DFT results

* the reaction CHCHCCHCHCHC* → CCHCHCHC* + C2H2* on Rh(100): r2SCAN+rVV10//rev-vdW-DF2 (remark: not checked against measurements) reaction energy (each species adsorbed separately) -0.28 eV
* adsorbate-free Ti(0001) surface, ordered monolayer of the carboxylic acid C5H10O2 (R-COOH → RCOO* + ½ H2, R = butyl), Γ = 3.85 molecules nm⁻², 2/cell: rev-vdW-DF2 (remark: this kind of calculation missed its lab check; r2SCAN+rVV10's magnetism here may be an artefact; such tilts were far too large; a carboxylate has bent over, and binds through its carbon too; without spin, though the layer may be magnetic) mean tilt of the tails from the surface normal 48 degrees
* Cu₂Al₃ intermetallic in P-3m1, no. 164, free-standing (10-10) slab, 0.43 nm thick,, 4 atomic planes thick, aluminum outermost on each side: RPBE on rescaled r2SCAN geometries density of states at the Fermi level 0.413 states/(eV atom)
* dissociation of adsorbed (CH₃)₃CNH₂ into adsorbed CH₃C(CH₂)(CH₃)NH₂ and H on F-precovered Ru(0001) (11.8 F atoms per nm²), surface cell area 1.02 nm²: rev-vdW-DF2 (remark: this method missed its lab check on clean surfaces' barriers; the barrier may be too high, as the path starts above the reactants' lowest state; any barrier to entering the layer is left out) energy of the transition state relative to the gas-phase reactant -0.57 eV
* monoclinic HfO₂, Ca_Hf–Fᵢ complex, total magnetic moment 1 μB for q = -2 and 0 μB for q = -3, metastable configuration at q = -3: r2SCAN + one-dimensional multiphonon theory with HSE06 coupling (remark: one charge is never the lowest (negative U); other routes probably dominate; such values missed their lab check badly, and real capture can be far faster) direct multiphonon capture cross-section at 300 K (electron capture at charge -2) 1.5e-23 cm²
* glassy Hf₂Si₂O₅N₂, reaction Hf-O + HBr → Hf-Br + H-O of one molecule with one Hf-O bond, one Hf–O bond (2.01 Å) selected for a low-lying TS, with 5 O and 1 N on the attacked Hf, and 1 Si and 2 Hf on the leaving O, whose other bonds make angles of 94° and 162° with it: PBE0-D3(BJ) on r2SCAN+rVV10 geometries (remark: the same calculation in r2SCAN+rVV10 missed its lab check on reaction energies; a learned potential made the glass; other bonds change too; the search is unsure in glasses with a metal; the molecule falls apart with no barrier) reaction energy (from the free gas and the empty glass, negative if favourable) -0.08 eV
* bare α-Al2O3(0001), band of the symmetric C-H stretch of CH3 bonded to N (2 modes per cell) at the reacting site after the step SiMe2(NMe2)2 → SiMe2(NMe2)* + NMe2*, 1.4 nm² cell: rev-vdW-DF2 (remark: not checked against measurements; other bonds also changed, which the equation doesn't show; the product may have lower forms) infrared intensity (per cell, field normal to the surface) 18 km/mol
* amorphous phase of In-Ga-Zn-O with 1:4:1 cation stoichiometry, O atom (bonded to 2 Ga and 1 Zn; 3.19 Å from the defect) at interstitial H (charge +1; as a hydroxyl; nearest metals Zn at 2.4 Å, Ga at 2.6 Å, In at 2.7 Å, Ga at 2.9 Å and Ga at 3.3 Å): r2SCAN (remark: not checked against measurements; a learned potential made the glass; without the cell's charged background, about 0.2 eV higher per unit of positive charge; with the core hole its sign may differ) initial-state O 1s binding-energy shift (relative to its element's mean in the defect-free film) -0.38 eV, initial-state O 1s binding-energy shift (relative to the same atom without the defect) 0.03 eV
* NiSi (nickel silicide) in Pnma, no. 62, free-standing [010] NW (diameter 2.04 nm), 92 atoms per unit cell, composition Ni₄₆Si₄₆: r2SCAN mean change in bond length on relaxing from the ideal cut -0.8 %, largest distance between nuclei across the wire 19.6 Å
* solid Au(C12H27P)(C6H9) (C12H27P has SMILES CC(C)(C)P(C(C)(C)C)C(C)(C)C, C6H9 has SMILES [C-]#CC(C)(C)C), molecular crystal, space group Pna21, 4 formula units per primitive cell: rev-vdW-DF2 (remark: this method missed its lab check on differences between like compounds; this functional's sublimation energies depend on the pseudopotentials) static sublimation energy (no vibrations) 144.8 kJ/mol, sublimation enthalpy at 298 K 141.4 kJ/mol, energy to separate the crystal into unrelaxed molecules 150.2 kJ/mol, energy change of a free molecule on relaxing from its shape in the crystal -5.5 kJ/mol
* the reaction SiF2N(CH3)2* → N(CH3)2* + SiF2* on Si-terminated ZrSi2(021) (axes c < a < b): rev-vdW-DF2 (remark: this method missed its lab check) activation barrier from the adsorbed reactant 0.67 eV
* the first transition state in the aqueous cleavage of the Si-H bond of SiH-H on an edge of a ten-atom cage cut from silicon and capped with H, as on a (100) face (a cluster model of silicon) by OH⁻ with N(CH3)4⁺, 3 further explicit waters, etchant at 1 mol/L, its parts already together, associative path; at this point: Si-O forms: B3LYP-D4/C-PCM Si-H distance (bond to the leaving group) 1.531 Å, magnitude of the imaginary frequency 92 cm-1, Si-O distance (forming bond) 2.366 Å, angle between the forming bond and the bond to the leaving group 173 degrees